Calculated properties

AlPb2TaO6 in Pmm2, orthorhombic | SevenNet-l3i5 (machine-learned potential) | bulk modulus 170 GPa
YLuSbBi in R3m, rhombohedral | MACE-MPA-0 (machine-learned potential) | bulk modulus 56 GPa
Bi3AlO6 in R3, rhombohedral | SevenNet-l3i5 (machine-learned potential) | bulk modulus 93 GPa
Ga2Al2As3Sb in Pm, monoclinic | MACE-MPA-0 (machine-learned potential) | bulk modulus 64 GPa
NiAu7 in Fm-3m, cubic | r2SCAN | bulk modulus 160 GPa
LuSi2TaO8 in I-4m2 | MACE-MPA-0 (machine-learned potential) | bulk modulus 208 GPa
Pt3RuSiGe3 in Pm | PET-OMat-S (machine-learned potential) | bulk modulus 160 GPa
ReMoO6 in P4/mmm, tetragonal | LDA | bulk modulus 257 GPa
Pt3NiGe2Si2 in Pm, monoclinic | PET-OMat-S (machine-learned potential) | bulk modulus 141 GPa
BaSrSb in Imm2 | MACE-MPA-0 (machine-learned potential) | bulk modulus 26 GPa
In3PAs2 in Imm2, orthorhombic | GFN1-xTB (tight binding) | bulk modulus 57 GPa
InGaAl2S6 in R3 | MACE-MPA-0+D3(BJ) (machine-learned potential) | bulk modulus 96 GPa
simple cubic arsenic | LDA | bulk modulus 88 GPa; vs experiment: As (R-3m): bulk modulus = 63.1 GPa (298 K)
Cr2NbN3 in Immm, orthorhombic | MACE-MPA-0 (machine-learned potential) | bulk modulus 229 GPa
rock salt vanadium carbide | GFN1-xTB (tight binding) | bulk modulus 213 GPa
Fe7Mn in P-6m2, hexagonal | MEAM (force field) | bulk modulus 169 GPa
marcasite-type ruthenium diarsenide | r2SCAN | bulk modulus 164 GPa
EuGaO3 in C2/m | SevenNet-l3i5 (machine-learned potential) | bulk modulus 117 GPa
L10 PdFe | PBEsol | bulk modulus 197 GPa
ZrHfC2 in P4/mmm, tetragonal, keeping the ZrTiC2 lattice | PBE | bulk modulus 322 GPa
CsGaF4 in I-4m2 | PET-MAD-S 1.6 (machine-learned potential) | bulk modulus 20 GPa
alpha-tungsten trioxide in P4/nmm, tetragonal | PBEsol | bulk modulus 184 GPa; vs experiment: WO3 (P21/c): bulk modulus = 27 GPa
LuH2 in Fm-3m, on the lattice of LaH2 | PET-OMat-S (machine-learned potential) | bulk modulus 19 GPa
zinc blende cadmium telluride in F-43m, cubic | PBE | bulk modulus 35 GPa; vs experiment: bulk modulus = 43.7 GPa